DFT results

crystal, symmetry, theory, result
LiCaCd3InO6, #5, r2SCAN, magnetic moment 0.00 μB per atom
CoNi12Ga3, #229, r2SCAN, bulk modulus 206 GPa
NaFe2SbO4(SO4)2, #2, r²SCAN+rVV10, bulk modulus 46 GPa
SrNi2AlSi, #129, "r²SCAN, with faces that a learned potential relaxed and DFT didn't", "formation energy of a 5 nm particle, from slabs that a learned potential relaxed and DFT didn't -0.431 eV per atom"
Cs3Sb4, #63, r2SCAN, bulk modulus 11 GPa
(191)-oriented Na3Sr2CaIn3O9 surface, #5, r2SCAN, surface energy 0.70 J/m²
Pb2Zr4N3, #164, r2SCAN, formation energy -1.32 eV per atom
TiSn3O8, #13, r²SCAN+rVV10, shear modulus 95 GPa; Young's modulus 248 GPa